Within r2SCAN, ordered Mg0.75Zn0.25Se (space group I-42m) is found to have a net moment of 0.00 μB/atom. Within HSE06, CdBe2Se3 (space group Cc) is found to have a net moment of 0.00 μB/atom. Within r2SCAN, SrNiSi (space group P-6m2) is found to have a net moment of 0.00 μB/atom. Within r2SCAN, Cd4ZnTe5 (space group R3m) is found to have a net moment of 0.00 μB/atom.